Calculations on C3 Hf1 Nb1 Ti1 (I4mm, No. 107) with HSE06 yield a V/N of 11.2 Å^3/atom.
Calculations on Ca2RhNiZn (Imm2) (at 9 GPa) with v2-sregTM yield a DOS near EF (about ±0.2 eV) of 0.410 states/eV per atom.
With PBEsol, we obtain for zeta-V4C3 a formation enthalpy of -0.57 eV/atom.
With AM05, we obtain for Hf2 Pt3 Sc1 (P4/mmm, No. 123) a formation enthalpy of -1.02 eV/atom.
Calculations on Ni1 Ti2 V3 (R-3m, No. 166) with r²SCAN yield a formation enthalpy of -0.14 eV/atom.
Calculations on Hf2 Pd1 W1 (P4/mmm, No. 123) with PET-OMat-S (machine-learned potential) yield a compression modulus of 155 GPa.
With LDA, we obtain for Al2SnSe (I-42d) a V/N of 25.8 Å^3/atom.
Calculations on TaZr3Mo3Al (R3) with r²SCAN yield a DOS near EF (about ±0.2 eV) of 0.926 states/eV per atom.